| crystal | symmetry | case | measured | functional | remark | result |
|---|---|---|---|---|---|---|
| YSc<sub>5</sub>Al<sub>4</sub> | P4/mmm | - | - | BEEF-vdW | doubtful: the average over energy may be far from the value at the Fermi level itself, and can even change the other way | near-Fermi-level density of states (DOS, window half-width ≈ 0.2 eV) 0.733 states/eV per atom |
| Zr3SnO | Pm-3m | - | - | HSE | - | formation energy -1.21 eV/atom |
| LuCo<sub>2</sub>Ge<sub>2</sub> | I4/mmm | under uniaxial strain of -3% in the [001] direction | - | MACE-MPA-0 (machine-learned potential) | - | E<sub>strain</sub> 5.832 meV/atom; uniaxial stress σ (positive in tension) -3.976 GPa |
| Sc<sub>6</sub>Ga<sub>2</sub>C | Fm-3m | - | - | PET-OMAD-S (machine-learned potential) | - | bulk elastic modulus 74 GPa |
| barium metagermanate | R-3 | +1% biaxial strain parallel to (11-20), zero out-of-plane strain | - | HSE | - | calculated E<sub>g</sub> 4.93 eV |
| Rb<sub>4</sub>AuBr<sub>3</sub> | Cmmm | - | - | DD-PBE0 | - | calculated E<sub>g</sub>^dir 5.193 eV |
| Mn5Pd | P4/mmm | - | - | PBEsol+SOC | doubtful | net magnetization 0.46 Bohr magnetons per atom |
| FeB-type manganese monoboride | Pnma | +2% (100) biaxial strain | unstrained MnB (Pnma): saturation moment per atom = 0.96 μB (extrapolated to 0 K) | GGA-PBEsol | - | net magnetization 0.89 Bohr magnetons per atom |
| GeSi<sub>10</sub>C | P3m1 | -1% (0001) biaxial strain | - | LAK | - | E<sub>strain</sub> 2.810 meV/atom; average of the two in-plane principal stresses (tension taken as positive) -2.390 GPa |
| Li<sub>2</sub>Au<sub>2</sub>SnPbO<sub>4</sub> | C2 | - | - | HISS+SOC | - | conduction-band effective mass 0.39 m_0 |
| BaSb | C2/m | - | - | GGA-PBEsol | - | volume 38.1 A^3/atom |
| Ca2SeTe | P-6m2 | - | - | GGA-PBEsol | - | Voigt–Reuss–Hill shear modulus 8.53 GPa; aggregate Young's modulus Y (VRH) 23.65 GPa; ν<sub>VRH</sub> 0.386 |
| InN | F-43m | -1.6% biaxial strain in the (001) plane | unstrained InN (zincblende, F-43m): band gap = 0.61 eV (direct) | AM05 | - | calculated E<sub>g</sub> 0.00 eV |
| ScInS<sub>2</sub> | P6<sub>3</sub>/mmc | - | - | PET-OMAD-S (machine-learned potential) | - | volume 21.4 A^3/atom |
| HfNb2O7 | Pa-3 | at 6 GPa | - | TASK | - | calculated E<sub>g</sub>^dir 5.255 eV |
| 2H-tungsten(IV) sulfide | P6<sub>3</sub>/mmc | - | band gap = 1.4 eV (2H, bulk, indirect) | HSE06+D3(BJ) | - | calculated E<sub>g</sub> 1.54 eV |